Calculated properties

When Pd2V (Immm) is calculated with r2SCAN, the V root mean square displacement (1D RMSD) at 298 K is 0.072 angstrom and the Pd root mean square displacement (1D RMSD) at 298 K is 0.068 angstrom.
We ran r2SCAN on SrGe2O5 (P-1) (for T = 300 K) and found that its κL ∥ a (within one 100 nm grain) is 3.2 W/m·K, its intragrain lattice thermal conductivity along b for a grain size of 100 nm is 3.6 W/m·K and its phonon thermal conductivity in the c direction inside one 100 nm grain is 3.8 W/m·K.
When Co7W (P-6m2) is calculated with r2SCAN, the W root mean square displacement (1D RMSD) at 0 K is 0.028 angstrom and the Co root mean square displacement (1D RMSD) at 0 K is 0.039 angstrom.
We ran r2SCAN on dicopper tin trisulfide (Cmc2_1) and found that its rms displacement of Cu along the a axis at 298 K is 0.128 angstrom, its root-mean-square displacement of copper atoms along b at 298 K is 0.127 angstrom, its root-mean-square displacement of copper along the c axis at 298 K is 0.123 angstrom, its rms displacement of Sn along the a axis at 298 K is 0.097 angstrom, its root-mean-square displacement of tin atoms along b at 298 K is 0.098 angstrom and its root-mean-square displacement of tin along the c axis at 298 K is 0.095 angstrom.